Computed values

compound & case & functional & remark & electric quadrupole coupling constant C_Q of the O-17 nucleus [MHz] \\
\hline
amorphous InGaZnO4 of low density (5.24 g/cm³) & O atom (bonded to 4 In; 2.85 Å from the defect) at interstitial H (charge -1; as H on metal; nearest metals Ga at 1.6 Å, Zn at 1.7 Å, In at 3.3 Å, Ga at 3.4 Å and In at 3.4 Å) & LAK on r2SCAN geometries & such values missed their lab check; a learned potential made the glass; usually not the lowest form at this charge & 1.87 \\